{"compound": "Ni₂Pd₃", "space_group": "I4/mmm, #139", "method": "r2SCAN", "remark": "the magnetic order is undecided", "magnetic moment [Bohr magnetons per atom]": 0.44}
{"compound": "IrSb2O5", "space_group": "Pbcn", "method": "r2SCAN+rVV10", "remark": "the magnetic order is undecided", "magnetic moment [Bohr magnetons per atom]": 0.09}
{"compound": "AgSbTe₃", "space_group": "C2/m, #12", "method": "r2SCAN+rVV10", "magnetic moment [Bohr magnetons per atom]": 0.00}
{"compound": "BiHg₃SeS₃Br", "space_group": "P6₃mc, #186", "method": "r2SCAN+rVV10", "magnetic moment [Bohr magnetons per atom]": 0.00}
{"compound": "VOI", "space_group": "Pmmn", "method": "r2SCAN+rVV10", "magnetic moment [Bohr magnetons per atom]": 0.00}
{"compound": "KBa₄Bi₃O", "space_group": "I4/mcm, #140", "method": "r2SCAN+rVV10", "magnetic moment [Bohr magnetons per atom]": 0.00}
{"compound": "CoMoF7", "space_group": "P21", "method": "r2SCAN+U+rVV10", "magnetic moment [Bohr magnetons per atom]": 0.00}
{"compound": "P₂S₇", "space_group": "P2₁/c, #14", "method": "r2SCAN+rVV10", "magnetic moment [Bohr magnetons per atom]": 0.00}
{"compound": "TiTa₃O₈", "space_group": "Immm, #71", "method": "PBEsol", "magnetic moment [Bohr magnetons per atom]": 0.00}
{"compound": "Zr2MoMn2Fe", "space_group": "Cmcm", "method": "r2SCAN", "magnetic moment [Bohr magnetons per atom]": 0.00}
{"compound": "Ta4PtC3", "space_group": "P63/mmc", "method": "PBEsol", "magnetic moment [Bohr magnetons per atom]": 0.00}
{"compound": "Ti₂GeO₅", "space_group": "Pnma, #62", "method": "r2SCAN+U", "magnetic moment [Bohr magnetons per atom]": 0.00}